an In vacancy with added H near the interface of amorphous Al2O3 on bixbyite In2O3(001), 3.7 Å into the bixbyite In2O3 from interface 1
functional: TASK
remark: one site in one model; the same calculation in HSE06 missed its lab check
EV-referenced ε(+2/+1) of bixbyite In2O3: 0.00 eV
EV-referenced ε(+1/-1) of bixbyite In2O3: 0.65 eV
EV-referenced ε(+1/-2) of bixbyite In2O3: 0.62 eV